formula; case; theory; remark; 0 K thermochemical threshold energy [eV]
the gas-phase dissociative electron attachment e⁻ + TMDSO → CH3SiH(O)CH3 + SiHMe2⁻; parent molecule: 1,1,3,3-tetramethyldisiloxane; B2GP-PLYP-D3(BJ)//ωB97X-D3(BJ); not checked against measurements; 4.96
gas-phase dissociative ionization e⁻ + ZrCl3(OPh) → ZrCl2(OPh)⁺ + Cl + 2 e⁻; -; ωB97M-V//ωB97X-D3(BJ); not checked against measurements; 12.14
gas-phase ion-pair formation e⁻ + GaMe2(OEt) → GaMe2⁺ + OEt⁻ + e⁻; -; PBE0-D3(BJ)//ωB97X-D3(BJ); not checked against measurements; 8.29
gas-phase dissociative ionization e⁻ + EtOH → C2H5 + OH⁺ + 2 e⁻; parent molecule: ethanol; PBE0-D3(BJ)//ωB97X-D3(BJ); -; 16.79
reaction SiCl2(NH3)(g) + e⁻ → SiCl2⁺(g) + NH3(g) + 2e⁻; -; ωB97M-V//ωB97X-D3(BJ); not checked against measurements; 10.47
gas-phase dissociative ionization e⁻ + Ir(acac)(C2H4) → Ir(acac) + C2H4⁺ + 2 e⁻; acac: acetylacetonato; PBE0-D3(BJ)//ωB97X-D3(BJ); not checked against measurements; 12.80
gas-phase dissociative ionization e⁻ + TiF4(SMe2) → TiF3(SMe2) + F⁺ + 2 e⁻; -; B2GP-PLYP-D3(BJ)//ωB97X-D3(BJ); not checked against measurements; 22.79
the gas-phase dissociative ionization e⁻ + Si(SiH3)Cl2 → Si(SiH3)Cl⁺ + Cl + 2 e⁻; -; PBE0-D3(BJ)//ωB97X-D3(BJ); not checked against measurements; 11.76
the gas-phase ion-pair formation e⁻ + MoF4(NH2) → MoF4⁻ + NH2⁺ + e⁻; -; ωB97M-V//ωB97X-D3(BJ); not checked against measurements; 11.59
the gas-phase dissociative electron attachment e⁻ + Ru(C2H4)(CO)3 → Ru(C2H4)(CO)2⁻ + CO; -; B2GP-PLYP-D3(BJ)//ωB97X-D3(BJ); not checked against measurements; 0.18
dissociative electron attachment to gas-phase Zn(NCO) giving NCO⁻ and Zn; -; B2GP-PLYP-D3(BJ)//ωB97X-D3(BJ); not checked against measurements; -1.52
gas-phase dissociative ionization e⁻ + GaMeCl → GaCl + CH3⁺ + 2 e⁻; -; ωB97M-V//ωB97X-D3(BJ); not checked against measurements; 10.54
F⁺ fragment ion production via e⁻ + CH3CHF2 → CH3CHF + F⁺ + 2e⁻ in the gas phase; parent molecule: 1,1-difluoroethane; ωB97M-V//ωB97X-D3(BJ); -; 22.62
gas-phase dipolar dissociation e⁻ + [InBr3]2 → InBr3⁺ + InBr3⁻ + e⁻; -; r2SCAN-D4//ωB97X-D3(BJ); not checked against measurements; 8.64
gas-phase DEA reaction RuH(PF3)3 + e⁻ → Ru(PF3)3 + H⁻; -; PBE0-D3(BJ)//ωB97X-D3(BJ); "not checked against measurements; a ground state's spin is unsure"; 2.18
gas-phase ion-pair formation e⁻ + Si(iPr)4 → Si(iPr)3⁺ + iPr⁻ + e⁻; -; r2SCAN-D4//ωB97X-D3(BJ); not checked against measurements; 9.44
Br⁺ fragment ion production via e⁻ + IrBr(CO)2 → Ir(CO)2 + Br⁺ + 2e⁻ in the gas phase; -; CCSD(T)//ωB97X-D3(BJ); "not checked against measurements; includes a large, rough spin-orbit shift"; 15.09
reaction CF3CH2OCF2CHF2(g) + e⁻ → CHF2CF2OCH2⁺(g) + CF3(g) + 2e⁻; parent molecule: 1,1,2,2-tetrafluoroethyl 2,2,2-trifluoroethyl ether; B2GP-PLYP-D3(BJ)//ωB97X-D3(BJ); this method's mean absolute error is over its lab check's limit; 11.79
the gas-phase dissociative electron attachment e⁻ + IrF2Cl2 → IrF2Cl + Cl⁻; -; B2GP-PLYP-D3(BJ)//ωB97X-D3(BJ); not checked against measurements; -0.97
gas-phase dissociative electron attachment e⁻ + EtCHO → CH3CHCHO + H⁻; parent molecule: propanal; B2GP-PLYP-D3(BJ)//ωB97X-D3(BJ); not checked against measurements; 3.25
gas-phase dissociative ionization e⁻ + ZnEt(NCO) → ZnEt⁺ + NCO + 2 e⁻; -; PBE0-D3(BJ)//ωB97X-D3(BJ); not checked against measurements; 11.45
dissociative ionization of gaseous BCl2(NSi2H6) by electron impact to give BCl2, rearranged NSi2H6⁺ and 2 outgoing electrons; -; r2SCAN-D4//ωB97X-D3(BJ); not checked against measurements; 11.43
process e⁻ + ZnCl2(C2H4) → ZnCl(C2H4)⁻ + Cl (DEA, gas phase, product anion as loosely associated fragments); -; PBE0-D3(BJ)//ωB97X-D3(BJ); not checked against measurements; 2.44
gas-phase dissociative ionization e⁻ + Ru(allyl)Cl(CO)2 → Ru(allyl)(CO)2 + Cl⁺ + 2 e⁻; -; PBE0-D3(BJ)//ωB97X-D3(BJ); not checked against measurements; 16.00
the gas-phase dissociative electron attachment e⁻ + GaH(NMe3) → Ga(NMe3) + H⁻; -; B2GP-PLYP-D3(BJ)//ωB97X-D3(BJ); not checked against measurements; 2.30
Cl⁺ fragment ion production via e⁻ + WHCl2 → WHCl + Cl⁺ + 2e⁻ in the gas phase; -; ωB97M-V//ωB97X-D3(BJ); not checked against measurements; 17.51
the gas-phase dissociative electron attachment e⁻ + SnMe3I → SnMe2I + CH3⁻; -; CCSD(T)//ωB97X-D3(BJ); not checked against measurements; 2.87
the gas-phase dissociative electron attachment e⁻ + IrCp(CO)(PMe3) → Ir(CO)(PMe3)⁻ + Cp; -; PBE0-D3(BJ)//ωB97X-D3(BJ); not checked against measurements; 3.12
ionizing electron–W(C2H4)(CO)4 collision producing W(CO)4 + C2H4⁺ + 2e in the gas phase; -; PBE0-D3(BJ)//ωB97X-D3(BJ); not checked against measurements; 12.02
gas-phase dissociative ionization e⁻ + InMe2I → InMeI⁺ + CH3 + 2 e⁻; -; CCSD(T)//ωB97X-D3(BJ); not checked against measurements; 9.30
gas-phase dissociative electron attachment e⁻ + ZnMe2(SMe2) → ZnMe(SMe2) + CH3⁻; -; B2GP-PLYP-D3(BJ)//ωB97X-D3(BJ); not checked against measurements; 3.15
the gas-phase dissociative electron attachment e⁻ + ReO3Me → ReO3 + CH3⁻; -; ωB97M-V//ωB97X-D3(BJ); not checked against measurements; 3.39